First-principles data

Task: estimate the GGA-PBE result for HfLi8O6 [R-3] ((0001) plane strained biaxially by +2%, remaining dimensions unchanged) (remark: doubtful).
Answer: calculated bandgap energy 5.21 eV